DFT results

ωB97M-V//r2SCAN+rVV10 gives Nb(NMe2)5 adsorbed on α-cristobalite SiO2(101) with 4.9 single silanols per nm² (adsorbed without dissociation, 0.61/nm²) (remark: the same calculation in r2SCAN+rVV10 missed its lab check) a ΔE_ads (negative means binding) of -0.95 eV.